First-principles data

InGaZnO₄ (amorphous, quench rate = 270 K/ps), In atom (neighbours O at 2.04, 2.09 and 2.30 Å; nearest metal Zn at 3.12 Å; 2.88 Å from the defect) with the most spin in its sphere at an O vacancy holding one H (charge 0; as H on metal; the missing O was bonded to 1 In, 1 Ga and 2 Zn; nearest metals Ga at 1.9 Å, Zn at 2.4 Å, Zn at 2.5 Å, In at 2.9 Å and Ga at 3.4 Å) | HSE06 on r²SCAN geometries (remark: a learned potential made the glass; this form is never the stable one in HSE06) | atomic s spin population ρ_s in the PAW sphere 0.227 electrons | p-orbital spin population in the atom's PAW sphere 0.108 electrons | on-site d spin population (PAW sphere) -0.003 electrons